1. Ga2O3 (amorphous), O atom (bonded to 3 Ga at 1.84 to 2.04 Å), sample 8, generated by quenching, no defect introduced: LAK on r2SCAN geometries (remark: such values missed their lab check; a learned potential made the glass) quadrupole coupling C_Q of ¹⁷O 5.08 MHz
2. amorphous InGaO_x (In/Ga = 1/5), O atom (bonded to 3 Ga; 3.31 Å from the defect) at an O vacancy (charge +2; the missing O was bonded to 3 Ga; nearest metals Ga at 2.2 Å, Ga at 2.6 Å, Ga at 2.9 Å, Ga at 3.1 Å and Ga at 3.1 Å): HSE06 on r2SCAN geometries (remark: such values missed their lab check; a learned potential made the glass) quadrupole coupling C_Q of ¹⁷O 5.39 MHz
3. amorphous In-Zn oxide (In:Zn = 5:1), O atom (bonded to 4 In; 3.65 Å from the defect) at interstitial H (charge +1; as a hydroxyl; nearest metals Zn at 2.5 Å, In at 2.6 Å, In at 2.6 Å, In at 3.0 Å and Zn at 3.2 Å): LAK on r2SCAN geometries (remark: such values missed their lab check; a learned potential made the glass; the sign means little, as η is near 1) quadrupole coupling C_Q of ¹⁷O 1.18 MHz
4. a-In–Ga–Zn–O with cation ratio In:Ga:Zn = 1:2:1, O atom (bonded to 1 In, 2 Ga and 1 Zn; 2.87 Å from the defect) at interstitial H (charge -1; as a hydroxyl; nearest metals Zn at 2.3 Å, Ga at 2.6 Å, In at 2.7 Å, In at 2.7 Å and In at 2.8 Å): DFT-r2SCAN (remark: such values missed their lab check; a learned potential made the glass; metals trap two of the electrons, and in HSE06 such forms are almost never as stable as charge +1; includes a lasting rearrangement of the glass) quadrupole coupling C_Q of ¹⁷O 2.86 MHz, field-gradient asymmetry η 0.24